Calculated properties

When an In atom (neighbours O at 2.10, 2.14, 2.19 and 2.40 Å; nearest metal Ga at 2.94 Å; 3.43 Å from the defect) with the most spin in its sphere at an O vacancy holding one H (charge 0; as H on metal; the missing O was bonded to 2 In and 1 Zn; nearest metals In at 2.0 Å, Zn at 2.1 Å, In at 2.6 Å, Ga at 3.2 Å and Ga at 3.3 Å) in amorphous InGaZnO4 (cooled at 270 K/ps) is calculated with r2SCAN meta-GGA (remark: not checked against measurements; a learned potential made the glass; it may ionize in a larger cell; this method's Ga and In couplings were 30 to 70% too small in two measured radicals; the isotropic part lacks core polarization; this form is never the stable one in HSE06), the isotropic ¹¹⁵In HFCC is 6210 MHz, the ¹¹⁵In HFCC (smallest-magnitude principal component) is 6143 MHz, the ¹¹⁵In hyperfine coupling tensor principal component (intermediate in magnitude) is 6146 MHz and the ¹¹⁵In hyperfine interaction along the principal axis of strongest coupling is 6341 MHz.
When an In atom (neighbours O at 2.09, 2.14, 2.14 and 2.14 Å; nearest metal Ga at 3.13 Å; 1.73 Å from the defect) with the most spin in its sphere at an O vacancy with one H 3.7 Å away (charge 0; as H on metal; the missing O was bonded to 1 In and 2 Ga; the metals nearest to the vacant site are In at 1.7 Å, Ga at 1.8 Å, In at 2.7 Å, Ga at 2.8 Å and Ga at 3.2 Å) in a-InGaZnO (In:Ga:Zn = 1:2:1) is calculated with HSE06 on r2SCAN geometries (remark: not checked against measurements; a learned potential made the glass; it may ionize in a larger cell; this method's Ga and In couplings were 30 to 70% too small in two measured radicals; the isotropic part lacks core polarization; this form is never the stable one in HSE06), the isotropic ¹¹⁵In HFCC is 2393 MHz, the ¹¹⁵In HFCC (smallest-magnitude principal component) is 2328 MHz, the ¹¹⁵In hyperfine coupling tensor principal component (intermediate in magnitude) is 2331 MHz and the ¹¹⁵In hyperfine interaction along the principal axis of strongest coupling is 2522 MHz.
When an In atom (neighbours O at 2.09, 2.14, 2.15, 2.17 and 2.17 Å; nearest metal Zn at 3.09 Å; 6.31 Å from the defect) at an O vacancy holding one H (charge 0; as H on metal; the missing O was bonded to 1 In and 2 Ga; nearest metals Ga at 1.8 Å, Ga at 2.0 Å, In at 2.5 Å, In at 2.6 Å and Ga at 3.5 Å) in a-InGaZnO (In:Ga:Zn = 2:3:1) is calculated with LAK on r2SCAN geometries (remark: not checked against measurements; a learned potential made the glass; it may ionize in a larger cell; the isotropic part lacks core polarization; this form is never the stable one in HSE06), the isotropic ¹¹⁵In HFCC is 182 MHz, the ¹¹⁵In HFCC (smallest-magnitude principal component) is 181 MHz, the ¹¹⁵In hyperfine coupling tensor principal component (intermediate in magnitude) is 181 MHz and the ¹¹⁵In hyperfine interaction along the principal axis of strongest coupling is 183 MHz.
When an In atom (neighbours O at 2.09, 2.13, 2.15, 2.20 and 2.26 Å; nearest metal Zn at 3.15 Å; 2.28 Å from the defect) at an O vacancy with one H 2.9 Å away (charge 0; as H on metal; the missing O was bonded to 3 In and 1 Zn; the metals nearest to the vacant site are In at 2.1 Å, In at 2.2 Å, Zn at 2.3 Å, In at 2.3 Å and In at 3.6 Å) in a-InGaZnO (In:Ga:Zn = 4:1:1) is calculated with LAK on r2SCAN geometries (remark: not checked against measurements; a learned potential made the glass; it may ionize in a larger cell; the isotropic part lacks core polarization; this form is never the stable one in HSE06), the isotropic ¹¹⁵In HFCC is 173 MHz, the ¹¹⁵In HFCC (smallest-magnitude principal component) is 168 MHz, the ¹¹⁵In hyperfine coupling tensor principal component (intermediate in magnitude) is 168 MHz and the ¹¹⁵In hyperfine interaction along the principal axis of strongest coupling is 182 MHz.